DFT results

Calculations on a Zn atom (neighbours O at 1.90, 1.96 and 1.99 Å; H at 1.63 Å; nearest metal Ga at 2.95 Å; 1.63 Å from the defect) at an O vacancy holding one H (charge +1; as H on metal; the missing O was bonded to 3 In and 1 Zn; nearest metals Zn at 1.8 Å, In at 2.2 Å, In at 2.3 Å, In at 2.5 Å and Zn at 3.0 Å) in InGaZnO4 (amorphous) with LAK on r2SCAN geometries (remark: such values missed their lab check; a learned potential made the glass) yield a ⁶⁷Zn quadrupolar coupling constant C_Q of -14.2 MHz and a ηQ of 0.58.
With rev-vdW-DF2, we obtain for an ordered monolayer of the aminosilane C15H35NSi (O-H* + R-SiMe2(NMe2) → O-SiMe2R* + HNMe2, R = undecyl) on α-SiO2(0001) (quartz) bearing 9.7 geminal Si-OH groups per nm² (3.25 molecules/nm², 2 per cell) (remark: not checked against measurements) a grafting energy per molecule from the vapour onto the ungrafted surface (favourable when negative) of -0.82 eV and a ΔE_rxn per unit area (vs uncoated surface + gas, negative if exothermic) of -2.7 eV/nm².